| Crystal | Symmetry | Case | Functional | Remark | Substitution energy E_sub [eV] |
|---|---|---|---|---|---|
| monoclinic ZrO2 | P21/c | Ce substituting for Zr, 1 in 8 | r²SCAN+rVV10 | doubtful: it includes the strain energy of another functional's geometry | 0.90 |
| ZrS | P4/nmm | Ir substituting for Zr, 1 in 16 | PET-OMat-S (machine-learned potential) | - | 1.63 |
| tetragonal As4 Ca2 Cu3 Mg1 | P-4m2, no. 115 | Zn_Cu defect (4-fold site), 1 in every 12 substituted | r²SCAN | doubtful | 0.11 |
| monoclinic As1 Cd2 Ge2 P3 | C2, no. 5 | Te_As defect, 1 in every 4 substituted | r²SCAN | doubtful | 0.93 |